Q: What does rev-vdW-DF2 give for C2H5* dissociating to CH3* + CH2* on Mo/Si-terminated tetragonal MoSi2 (110)?
A: The length of the breaking C-C bond at the TS is 2.06 Å, the ν_imag of the transition state (magnitude, slab frozen) is 630 cm⁻¹, the net QTAIM charge on the adsorbate in the transition state is -0.86 e and the zero-point energy correction to the forward activation energy is -0.08 eV.

Task: estimate the r²SCAN+rVV10 result for an isolated cobalt adatom on the (110) surface of molybdenum subjected to 1.5% tensile biaxial strain (remark: not checked against measurements; functionals disagree on its spin).
Answer: hopping diffusion barrier E_hop along the lowest-barrier direction 0.404 eV

Task: estimate the HSE06 result for an O vacancy near the interface of amorphous HfO2 on amorphous In2O3 (5.0 Å into the amorphous In2O3 from interface 1, at a site bonded to 4 In, Fermi level at the VBM of amorphous In2O3, against O2 molecules) (remark: one site in one model; the defect moves or rebonds away from this site; not converged with the cell's size; a lower structure may be missing; not checked against measurements).
Answer: E_form(q = +2) -3.39 eV

Task: estimate the transition-state theory on rev-vdW-DF2//r²SCAN+rVV10 result for the etch step *RuI + *I → RuI2(g) (the Ru is an adatom, and takes I from the terrace) on Ru(0001) whose terrace holds 1.0 I atoms per nm² (simulation cell with a 1.01 nm² cross-section parallel to the surface) (remark: not checked against measurements; its electronic state is in doubt; the initial surface has a lower form; the products lie above the transition state).
Answer: log10 of the rate constant of the barrier-crossing step at 25 °C, with k in s⁻¹ 10.8, log10 of the rate constant of the barrier-crossing step at 250 °C, with k in s⁻¹ 11.5 and log10 of the rate constant of the barrier-crossing step at 600 °C, with k in s⁻¹ 11.9

Q: What does HSE06 on r²SCAN geometries give for an O atom (bonded to 3 Ga; 2.64 Å from the defect) at an O vacancy holding one H (charge +1; as H on metal; the missing O was bonded to 2 Ga and 1 Zn; nearest metals Ga at 1.8 Å, Zn at 2.0 Å, Ga at 3.1 Å, Ga at 3.5 Å and Zn at 3.6 Å) in amorphous Ga-Zn oxide (Ga:Zn = 1:1) (remark: such values missed their lab check; a learned potential made the glass)?
A: The ¹⁷O quadrupole coupling constant (C_Q) is 4.38 MHz.

Q: What does r²SCAN give for W at the Σ9 (114)[1-10] symmetric tilt grain boundary in fcc Ir (one solute atom per 1.25 nm²) (remark: only its sign was checked against measurements; the parted cell's thin grains changed as it relaxed)?
A: The ΔW_sep per solute atom (Rice-Wang), as-cleaved solute site, negative for embrittlement is 0.80 eV and the change in work of separation per area, solute retained at the site exposed by cleavage is 0.10 J m-2.

Task: estimate the HSE06 result for a nearest-neighbor Mg_Si–v_O pair in alpha-quartz O2Si (total magnetization (μB): 1 for q = -1, 0 for q = -2, metastable minimum for q = -2).
Answer: mass-weighted displacement ΔQ between charge states -1 and -2 2.98 amu^½ Å and maximum atomic displacement between charge states -1 and -2 0.36 Å

Task: estimate the ωB97X-D3(BJ) result for the gas-phase reaction Hf(MeCp)2(CH3)2 + Si(OH)(CH3)(OSiH3)2 → Hf(OSi(CH3)(OSiH3)2)(MeCp)2(CH3) + CH4 (second reactant: a molecular model of a silanol beside a methyl; surface modeled: a low-k organosilicate).
Answer: second reactant's reacting H–O bond length 0.96 Å and Mayer bond order of the second reactant's reacting hydrogen–oxygen bond 0.93

Task: estimate the r²SCAN+rVV10 result for (111)-oriented polar orthorhombic HfO2 (space group Pca2_1) between short-circuited (0001)-oriented ruthenium electrodes (6 cation planes thick, hcp Ru strained to fit the film, abrupt single-domain model, polarization counted from cubic fluorite, polarized from bottom to top, with one O vacancy just above cation plane 4 from the bottom (by its place in the cubic fluorite), on a site that is fourfold in the bulk, one per 45 Å², neutral cell) (remark: not checked against measurements).
Answer: relaxed vacancy–O nearest-neighbor distance 2.43 Å and relaxed vacancy–Hf nearest-neighbor distance 2.11 Å

Task: estimate the r²SCAN molecular dynamics result for a recoiling O atom in GaInO4Zn (layered, Ga/Zn-ordered structure, axes b < a < c, bonded to 3 In and 1 Zn, 182-atom cell at 0 K, kicked along [-0.12 -1 0.98], 48° from pointing at a bonded neighbour, on a line that passes 0.6 Å from the Ga atom 4.5 Å ahead) (remark: this method missed its lab check in oxides; may be off, as a trajectory didn't conserve energy well).
Answer: displacement threshold energy Ed for creating a stable defect of any kind 15.0 eV and displacement threshold Td for generating any Frenkel pair 15.0 eV

Task: estimate the r²SCAN result for an O atom (bonded to 3 In and 1 Zn; 3.03 Å from the defect) at an O vacancy (charge +2; the missing O was bonded to 3 In and 1 Zn; nearest metals Zn at 1.3 Å, In at 2.3 Å, In at 2.4 Å, In at 2.9 Å and Zn at 3.2 Å) in amorphous indium-zinc oxide (5:1 In:Zn) (remark: not checked against measurements; a learned potential made the glass; includes a lasting rearrangement of the glass; without the cell's charged background, about 0.2 eV higher per unit of positive charge; with the core hole its sign may differ).
Answer: initial-state ΔBE(O 1s) vs. the O mean in the defect-free film 0.49 eV and change in the atom's initial-state O 1s binding energy on introducing the defect 0.03 eV

Task: estimate the harmonic transition-state theory on r²SCAN+rVV10//rev-vdW-DF2 result for the reaction TiBr4* → TiBr3* + Br* on Al-terminated γ-TiAl(110) precovered with 8.8 H per nm² (1.37 nm² cell) (remark: the same calculation in rev-vdW-DF2 missed its lab check on clean surfaces' barriers; the energy of spin polarization is rev-vdW-DF2's; the slab's lower magnetic state isn't used; may be too fast, as any rise to the separated fragments isn't counted).
Answer: log10 of the forward rate constant in s⁻¹ at 200 °C 7.4, log10 of the forward rate constant in s⁻¹ at 300 °C 8.4, log10 of the forward rate constant in s⁻¹ at 400 °C 9.0 and log10 γ (reaction probability per gas-phase collision with the surface, no blocking by the layer, 300 °C) 0.0